S at the Σ13 (31-40)[0001] symmetric tilt grain boundary in hcp Ru, substituting on the most compressed Ru site, one solute atom per 0.83 nm² / r2SCAN (remark: this method missed its lab check) / impurity segregation energy with respect to the substitutional position in bulk Ru (negative = attractive): -1.94 eV